Simulation summary

the gas-phase reaction SiH3(CF3) → SiH2 + CHF3 was studied in ωB97M-V//PBE0-D3(BJ), where its enthalpy change of the reaction at 298 K equals 199.0 kJ mol⁻¹, its reaction free energy at 298 K and 1 bar equals 153 kJ mol⁻¹, its reaction free energy at 500 K and 1 bar equals 122 kJ mol⁻¹ and its reaction free energy at 700 K and 1 bar equals 93 kJ mol⁻¹.
the gas-phase reaction Hf(OMe)3(OtBu) → Hf(OH)(OMe)3 + Me2C=CH2 was studied in r2SCAN-D4//PBE0-D3(BJ) (remark: not checked against measurements), where its enthalpy change of the reaction at 298 K equals 72.2 kJ mol⁻¹.
the gas-phase reaction Ta(OEt)5 + H2S → Ta(OEt)4(SH) + EtOH was studied in ωB97M(2)//PBE0-D3(BJ) (remark: not checked against measurements), where its enthalpy change of the reaction at 298 K equals 21.5 kJ mol⁻¹.
the gas-phase reaction CoCp2 → CoCp + Cp was studied in r2SCAN+rVV10//PBE0-D3(BJ) (remark: not checked against measurements; a ground state's spin is unsure), where its molar reaction enthalpy at 298 K equals 394.6 kJ mol⁻¹.
Within CCSD(T)//PBE0-D3(BJ), the gas-phase reaction Zn(C2H5)(acac) → Zn(C2H5) + acac (acac: acetylacetonate) (remark: not checked against measurements) is found to have a molar reaction enthalpy at 298 K of 419.3 kJ mol⁻¹.
Within r2SCAN+rVV10//PBE0-D3(BJ), the gas-phase reaction SiCl3OCH(CH3)2 → SiCl3OCHCH3 + CH3 (remark: not checked against measurements) is found to have a molar reaction enthalpy at 298 K of 337.5 kJ mol⁻¹.
the gas-phase reaction TiCl3(NHiPr) → TiCl3(NH2) + propene was studied in CCSD(T)//PBE0-D3(BJ) (remark: not checked against measurements), where its enthalpy change of the reaction at 298 K equals 90.5 kJ mol⁻¹.
the abstraction reaction GeCl2 + SiH3 → GeCl + SiH3Cl in the gas phase was studied in CCSD(T)//ωB97X-D3(BJ), where its ΔH of reaction at 298 K equals -51.1 kJ mol⁻¹.
the gas-phase reaction Al(CH3CH(CH2)CH3)2Cl → Al(CH3CH(CH2)CH3)2 + Cl was studied in ωB97M-V//PBE0-D3(BJ) in PySCF (remark: not checked against measurements), where its molar reaction enthalpy at 298 K equals 525.5 kJ mol⁻¹.
the gas-phase reaction CH3CH(CH3)OH → CH3C(CH3)OH + H was studied in ωB97M-V//PBE0-D3(BJ) (remark: not checked against measurements), where its molar reaction enthalpy at 298 K equals 389.1 kJ mol⁻¹.
the gas-phase reaction ZnH(nPr) → ZnH2 + propene was studied in PBE0-D3(BJ) (remark: not checked against measurements), where its enthalpy change of the reaction at 298 K equals 104.8 kJ mol⁻¹ and its molar reaction entropy Δ_rS_m at 298 K and 1 bar equals 133 J/(mol K).
Within rev-vdW-DF2//PBE0-D3(BJ), the gas-phase reaction SiCl(CH3)3 → Si(CH2)(CH3)2 + HCl (remark: not checked against measurements) is found to have a molar reaction enthalpy at 298 K of 306.9 kJ mol⁻¹.
the gas-phase reaction CH3N(CH3)CH2CHCH2 → N(CH3)2 + CH2CHCH2 was studied in rev-vdW-DF2//PBE0-D3(BJ) (remark: not checked against measurements), where its molar reaction enthalpy at 298 K equals 253.3 kJ mol⁻¹.
the gas-phase reaction GeH3(iBu) → GeH2 + isobutane was studied in PBE0-D3(BJ) (remark: not checked against measurements), where its enthalpy change of the reaction at 298 K equals 138.7 kJ mol⁻¹ and its molar reaction entropy Δ_rS_m at 298 K and 1 bar equals 142 J/(mol K).
Within r2SCAN-D4//ωB97X-D3(BJ), the gas-phase oxidative addition CuCl + NH3 → CuH(NH2)Cl (remark: the same calculation in ωB97M-V missed its lab check on transition metals' reaction enthalpies; a species has a lower, rearranged form; a species is a high-lying triplet, not what would really form) is found to have a ΔH of reaction at 298 K of 119.3 kJ mol⁻¹.
the gas-phase reaction MoO2Br2 + cyclo[OSiH2OSiH2OSiH2OSiH2] → MoO2(OSiH2OSiH2OSiH2OSiH2Br)Br (second reactant: a molecular model of a siloxane ring of four Si; surface modeled: silica) was studied in ωB97M-V//ωB97X-D3(BJ) (remark: not checked against measurements), where its ΔH of reaction at 298 K equals 2.4 kJ mol⁻¹, its Gibbs free energy of the products relative to the reactants at 100 °C and 1 bar equals 72.7 kJ mol⁻¹, its Gibbs free energy of the products relative to the reactants at 200 °C and 1 bar equals 92.1 kJ mol⁻¹, its Gibbs free energy of the products relative to the reactants at 300 °C and 1 bar equals 111.3 kJ mol⁻¹ and its Gibbs free energy of the products relative to the reactants at 400 °C and 1 bar equals 130.3 kJ mol⁻¹.
the gas-phase reaction Al(CH3CH(CH3)O)(CH3)2 → Al(CH3)2 + CH3CH(CH3)O was studied in RPBE//PBE0-D3(BJ) (remark: not checked against measurements), where its molar reaction enthalpy at 298 K equals 424.6 kJ mol⁻¹.
SiBr4 + HCl → SiBr3Cl + HBr (gas-phase protonolysis) was studied in CCSD(T)//ωB97X-D3(BJ), where its ΔH of reaction at 298 K equals -4.7 kJ mol⁻¹.
Within PBE0-D3(BJ)//ωB97X-D3(BJ), the gas-phase reaction MoF6 + Si(NH2)4 → Mo(NHSi(NH2)3)F5 + HF (second reactant: a molecular model of an amino group; surface modeled: silicon nitride) (remark: not checked against measurements) is found to have a ΔH of reaction at 298 K of 2.2 kJ mol⁻¹.
the gas-phase reaction CH3NCNCH3 → CH3NC + CH3N was studied in ωB97M-V//PBE0-D3(BJ) (remark: not checked against measurements), where its molar reaction enthalpy at 298 K equals 318.8 kJ mol⁻¹.
the gas-phase reaction of Ru(CO)4 with CH3OH giving the oxidative-addition product RuH(CH3O)(CO)4 was studied in ωB97M-V//ωB97X-D3(BJ) (remark: this method missed its lab check on transition metals' reaction enthalpies), where its ΔH of reaction at 298 K equals -48.0 kJ mol⁻¹, its Gibbs free energy of the products relative to the reactants at 100 °C and 1 bar equals 15.2 kJ mol⁻¹, its Gibbs free energy of the products relative to the reactants at 200 °C and 1 bar equals 32.6 kJ mol⁻¹, its Gibbs free energy of the products relative to the reactants at 300 °C and 1 bar equals 49.9 kJ mol⁻¹ and its Gibbs free energy of the products relative to the reactants at 400 °C and 1 bar equals 67.1 kJ mol⁻¹.
the gas-phase reaction Sn(OtBu)4 + NH3 → Sn(NH2)(OtBu)3 + tBuOH was studied in PBE0-D3(BJ) (remark: not checked against measurements), where its enthalpy change of the reaction at 298 K equals 30.3 kJ mol⁻¹ and its molar reaction entropy Δ_rS_m at 298 K and 1 bar equals 56 J/(mol K).
GeH4 + HI → GeH3I + H2 (gas-phase protonolysis) was studied in r2SCAN-D4//ωB97X-D3(BJ), where its ΔH of reaction at 298 K equals -65.6 kJ mol⁻¹.
Within RPBE//PBE0-D3(BJ), the gas-phase reaction MoO2(acac)2 → MoO(acac)2 + O (acac: acetylacetonate) (remark: not checked against measurements; a ground state's spin is unsure) is found to have a molar reaction enthalpy at 298 K of 561.3 kJ mol⁻¹.